Calculated properties

Task: estimate the DFT-r2SCAN result for Fe2CoNi3 (11-20) [#164] (7.4 Å film).
Answer: E_surf 2.4 J m-2

Q: What does PET-MAD-S 1.6 (machine-learned potential) give for the (100) surface of HgZn2S2Te [Imm2] (6.0 Å film)?
A: The E_surf is 0.3 J m-2.

Q: What does DFT-PBEsol give for Mg4La2PtAg (110) [#38] (7.8 Å film)?
A: The E_surf is 1.2 J m-2.

Task: estimate the DFT-PBEsol result for SnSe3 (010) [#11] (8.2 Å film).
Answer: E_surf 0.3 J m-2

Q: What does HISS give for the (110) surface of Hf4ZrC2N3 [I4mm] (4.6 Å film) (remark: doubtful: it includes the strain energy of another functional's geometry)?
A: The E_surf is 1.9 J m-2.

Q: What does DFT-r2SCAN give for MnFe2Ga (110) [#225] (4.0 Å film) (remark: not the ground state; doubtful: it includes the strain energy of another functional's geometry)?
A: The E_surf is 2.0 J m-2.

Task: estimate the r2SCAN+rVV10 result for Cs2AgFeCl6 (110) [#225] (7.1 Å film) (remark: not the ground state; doubtful: it includes the strain energy of another functional's geometry).
Answer: E_surf 0.3 J m-2

Task: estimate the DFT-HSE06 result for SnGe4C (010) [#8] (3.8 Å film) (remark: doubtful: it includes the strain energy of another functional's geometry).
Answer: E_surf 0.6 J m-2